## amorphous SiO<sub>2</sub> surface at a coverage of 4.1 Si-CH<sub>3</sub> groups per nm², O atom (in a molecule with no bond to the surface; bonded to C; one of 6 alike) of intact adsorbed dicobalt hexacarbonyl tert-butylacetylene, coverage 0.69 per nm²
PBEsol ΔSCF on r2SCAN+rVV10 geometries results
remark: its lab check passed, but had no case like this; one small patch, and a learned potential made the glass
O 1s core-level binding energy (CLBE, from the surface's pre-adsorption vacuum level, aligned to one measured peak): 538.52 eV
O 1s binding energy shift relative to the substrate peak: 1.22 eV